{"formula": "beta-trisilicon tetranitride", "case": "B_Si–C_N center, charge +1, spin 1/2, on the N site with 3 Si at a mean 1.73 Å, about C1 symmetry, nucleus: Si with 3 N at 1.71 to 1.73 Å and 1 C at 1.88 Å, 1.88 Å from the atom with the most spin", "xc": "DD-PBE0 on HSE06 geometries", "remark": "the isotropic part lacks core polarization", "isotropic hyperfine constant a(²⁹Si) [MHz]": 26.3, "b(²⁹Si) (A∥ = a + 2b) [MHz]": -1.92}
{"formula": "amorphous In-Zn oxide (In:Zn = 1:1)", "case": "O atom (neighbours In at 2.09 Å (which has 5 O), In at 2.19 Å (6 O), In at 2.28 Å (6 O), In at 2.34 Å (5 O); 2.37 Å from the defect) at an O vacancy (charge +2; the missing O was bonded to 3 In and 1 Zn; nearest metals Zn at 2.1 Å, In at 2.2 Å, In at 2.5 Å, In at 2.7 Å and Zn at 3.4 Å)", "xc": "r2SCAN", "remark": "such values missed their lab check; a learned potential made the glass", "electric quadrupole coupling constant C_Q of the O-17 nucleus [MHz]": -3.31, "quadrupolar asymmetry parameter ηQ": 0.53}
{"formula": "H-decorated O vacancy near the interface of amorphous Al2O3 on amorphous InGaZnO4", "case": "a-Al2O3 side of interface 1, d = 2.0 Å", "xc": "TASK", "remark": "one site in one model; one charge is only metastable; the passivant doesn't stay bonded at the defect; includes a wider rearrangement of the stack; its depth differs with its charge; the same calculation in HSE06 missed its lab check", "defect level (+3/+2) above EV of a-InGaZnO4 [eV]": 4.26}
{"formula": "gaseous SiOCl(OH)", "case": "name: chloro(hydroxo)oxosilicon", "xc": "binary-encounter-Bethe (BEB) theory on Hartree-Fock orbitals with an ωB97M-V threshold", "remark": "not checked against measurements", "total electron-impact ionization cross section at 100 eV [Å²]": 8.42, "total electron-impact ionization cross section at 200 eV [Å²]": 6.94, "total electron-impact ionization cross section at 500 eV [Å²]": 4.19, "total electron-impact ionization cross section at 1000 eV [Å²]": 2.57}
{"formula": "a-InGaZnO4 (low density, 5.53 g/cc)", "case": "O atom (bonded to 1 In and 3 Zn at 1.88 to 2.12 Å), undefected host, quenched structure no. 2", "xc": "r²SCAN with semicore states", "remark": "such values missed their lab check; a learned potential made the glass", "electric quadrupole coupling constant C_Q of the O-17 nucleus [MHz]": -1.45}
{"formula": "amorphous mixed oxide of indium, gallium and zinc in the atomic proportions 4:2:3", "case": "O atom (bonded to 1 In and 1 Ga; to 2 In and 1 Ga without the defect; 2.72 Å from the defect) at interstitial H (charge -1; as H on metal; nearest metals In at 1.7 Å, In at 2.1 Å, Zn at 2.9 Å, Ga at 3.0 Å and In at 3.1 Å)", "xc": "r2SCAN", "remark": "not checked against measurements; a learned potential made the glass; usually not the lowest form at this charge; without the cell's charged background, about 0.2 eV higher per unit of positive charge; with the core hole its sign may differ", "initial-state O 1s core-level shift (CLS) from the mean O binding energy in the defect-free film [eV]": -0.43, "initial-state ΔBE(O 1s) vs. the same atom without the defect [eV]": -0.31}
{"formula": "α-Al2O3", "sg": "R-3c", "case": "Ga on Al's site, charge +1, spin 1/2, about C1 symmetry, nucleus: Al with 6 O at 1.85 to 1.97 Å, 3.33 Å from the atom with the most spin", "xc": "DD-PBE0 on HSE06 geometries", "Voronoi spin population of the atom [electrons]": -0.001}
{"formula": "2H-tungsten(IV) sulfide", "case": "Au_W defect, μi = μi(pure element) for every species", "xc": "rev-vdW-DF2 with HSE06 band edges", "remark": "not checked against measurements", "formation energy ΔEf with the Fermi level at the center of the bandgap [eV]": 6.50, "q minimizing the formation energy E_f(q) at EF = Eg/2 above the VBM [e]": -1}
{"formula": "isolated system of one neutral lithium atom and one neutral tantalum atom", "case": "most stable electronic state found, plus sign indicates excess positive charge on the Ta side", "xc": "scalar-relativistic r²SCAN", "dipole moment at R = 0.125 Å [D]": 0.03, "dipole moment at R = 0.15 Å [D]": 0.44, "dipole moment at R = 0.2 Å [D]": 0.54, "dipole moment at R = 0.25 Å [D]": 0.70, "dipole moment at R = 0.3 Å [D]": 0.90, "dipole moment at R = 0.35 Å [D]": 1.11}
{"formula": "gaseous HfEtCl", "case": "name: chloro(ethyl)hafnium", "xc": "CCSD(T)//ωB97X-D3(BJ)", "remark": "not checked against measurements; spin-contaminated", "anion vertical detachment energy [eV]": 0.94}
{"formula": "reaction of gaseous W(C6H6)2 with 2 SiH4(g) to give solid WSi2, 2 C6H6(g) and 4 H2(g)", "xc": "ωB97M-V with measured sublimation enthalpies and rev-vdW-DF2's formation energy of the solid", "remark": "this method missed its lab check", "enthalpy of reaction at 298 K [eV]": -4.14}
{"formula": "elementary step Ti(CH3)Br3(ads) + H(ads) → TiBr3(ads) + CH4(ads) on the Al-terminated (110) surface of Al3Ti", "xc": "harmonic transition-state theory on r²SCAN+rVV10//rev-vdW-DF2", "remark": "the same calculation in rev-vdW-DF2 missed its lab check on barriers; may include the slab's own magnetism; the program warned about an electronic state", "log10 of the reverse rate constant in s⁻¹ at 300 °C, per site at unit coverages": -0.7}
{"formula": "cubic gallium monoarsenide", "sg": "F-43m, #216", "case": "interstitial Li atom at an intrinsic stacking fault (ISF) on (111), q = +1", "xc": "r²SCAN (VASP)", "remark": "not checked against measurements; a relaxation didn't converge; uncertain by about 0.005 eV from the potential step across the fault", "minimum segregation energy over sites in the planar fault, for the side of the polar fault on which the defect has the lower energy, negative if bound to the fault [eV]": -0.026}
{"formula": "gas-phase addition pathway from MoO2Br2 + SiH4 to MoO(SiH3)(OH)Br2", "xc": "transition-state theory with Eckart tunneling on ωB97M-V//ωB97X-D3(BJ)", "remark": "not checked against measurements; may be far slower at low pressure", "base-10 logarithm of the high-pressure-limit probability of reaction per collision at 100 °C": -28.0, "base-10 logarithm of the high-pressure-limit probability of reaction per collision at 200 °C": -23.1, "base-10 logarithm of the high-pressure-limit probability of reaction per collision at 300 °C": -19.8, "base-10 logarithm of the high-pressure-limit probability of reaction per collision at 400 °C": -17.4}
{"formula": "rutile TiO2 with 6 Hf for Ti in 8 formula units", "case": "one quasi-random cell, stress-free, space group Cm, the ideal rutile cell's axes a ≤ b, single domain at 0 K and fixed strain", "xc": "PBEsol", "remark": "the same calculation in r2SCAN+rVV10 missed its lab check; the cell is polar, so this may be a frozen ferroelectric's response; undoped rutile TiO2 comes out much too soft", "average static permittivity ⟨εs⟩": 38.1, "static εr (E ∥ a)": 37.4, "zero-frequency dielectric constant for E ∥ b": 37.4, "static k value in the c direction": 39.4}
{"formula": "amorphous ternary oxide containing indium and zinc in a mole ratio of 1 to 3", "case": "Zn atom (neighbours O at 1.95, 1.97 and 2.07 Å; H at 1.71 Å; nearest metal Zn at 2.94 Å; 1.71 Å from the defect) at an O vacancy holding two H (charge 0; as two H on metals; the missing O was bonded to 3 In and 1 Zn; nearest metals In at 2.1 Å, Zn at 2.1 Å, In at 2.2 Å, In at 2.6 Å and Zn at 2.9 Å)", "xc": "r2SCAN", "remark": "such values missed their lab check; a learned potential made the glass; the sign means little, as η is near 1", "zinc-67 quadrupolar coupling C_Q [MHz]": -20.8, "quadrupolar asymmetry parameter ηQ": 0.90}
{"formula": "B-doped wurtzite Al0.75Sc0.25N with B on 8.33% of cation sites", "case": "(0001) film, +1% biaxial strain, one Al32Sc12B4N48 SQS, single-domain", "xc": "PBEsol", "remark": "not checked against measurements", "piezoelectric tensor component e33 [C/m2]": 2.71, "piezoelectric tensor component e31 [C/m2]": -0.57, "piezoelectric tensor component e15 [C/m2]": -0.20, "piezoelectric stress constant e31,f of a clamped thin film [C/m2]": -2.20}
{"formula": "gaseous ZnEt(NMe2)⁻", "case": "doublet, anion of: (dimethylamido)(ethyl)zinc", "xc": "ωB97X-D3(BJ)", "remark": "the ion is at best metastable", "r(Zn-C) (center to ligand) [Å]": 2.043, "Zn-N internuclear distance [Å]": 1.927, "angle C-Zn-N [°]": 121}
{"formula": "gaseous fluorine (F2)", "case": "F atom (bonded to F; one of 2 alike), isolated molecule", "xc": "PBEsol ΔSCF on r²SCAN+rVV10 geometries", "F 1s binding energy (referenced to the vacuum level, calibrated to one measured line) [eV]": 696.84, "EB(F 1s) − EB(F 1s, F bonded to H in HF gas) [eV]": 2.53}
{"formula": "uncovered TiN(100) compared with amorphous Al2O3 having an OH density of 7.2 nm⁻²", "case": "initial uptake of tetrakis(dimethylamido)molybdenum with no inhibitor, partial pressure of the precursor: 10 Pa", "xc": "transition-state theory on optB88-vdW//r²SCAN+rVV10 (no better than guessing on published processes)", "remark": "r2SCAN+rVV10 missed its lab check on sticking probabilities; first steps on ideal surfaces, not a film's selectivity; one patch of a glass that a learned potential made; the slab has a lower form; this approach missed its lab check on selectivity; uptake on TiN(100) may be too high", "decades of uptake selectivity, TiN(100) over Al2O3, at 150 °C": 0.0, "decades of uptake selectivity, TiN(100) over Al2O3, at 250 °C": 0.0, "decades of uptake selectivity, TiN(100) over Al2O3, at 350 °C": 0.1}
{"formula": "cubic BAs", "sg": "F-43m", "case": "vacancy of B, in its lowest form at each charge", "xc": "DD-r²SCAN", "remark": "the spin is unsure; not checked against measurements", "transition level ε(-/2-) measured from the VBM [eV]": 1.17, "∂(ε(-1/-2) − E_VBM)/∂P [meV/GPa]": 0, "pressure coefficient of the (-1/-2) transition level relative to the conduction band, as depth below the CBM [meV/GPa]": -7}
{"formula": "clean Ru(0001) surface", "case": "reaction nPrCOOH → C4H7O2* + H* (by O-H scission; nPrCOOH = butanoic acid), surface cell area 1.01 nm², p = 10 Pa", "xc": "transition-state theory on rev-vdW-DF2//r²SCAN+rVV10", "remark": "this method missed its lab check on sticking probabilities; assumes that the H is carried off; with estimated vibrations", "log10 of the site-normalized net reaction rate in s⁻¹ at 150 °C, with competing channels neglected": 4.4, "log10 of the site-normalized net reaction rate in s⁻¹ at 250 °C, with competing channels neglected": 4.4, "log10 of the site-normalized net reaction rate in s⁻¹ at 350 °C, with competing channels neglected": 4.3, "log10 of the site-normalized net reaction rate in s⁻¹ at 450 °C, with competing channels neglected": 4.3}
{"formula": "gas-phase reaction SiCl3(CH2CH2CH3) + Si(NH2)4 → SiCl2(NH2)(CH2CH2CH3) + SiCl(NH2)3", "case": "second reactant: a molecular model of an amino group; surface modeled: silicon nitride", "xc": "ωB97X-D3(BJ)", "reaction entropy change ΔS at 298 K and a pressure of 1 bar [J/(mol K)]": 30.3, "vibrational zero-point term in ΔrH [kJ mol⁻¹]": -2.5}
{"formula": "gaseous PPhCl2", "case": "name: dichloro(phenyl)phosphine", "xc": "ωB97X-D3(BJ)", "r(P-C) (center to ligand) [Å]": 1.816, "r(P-Cl) (center to ligand) [Å]": 2.056, "angle C-P-Cl [°]": 100, "∠Cl–P–Cl [°]": 100}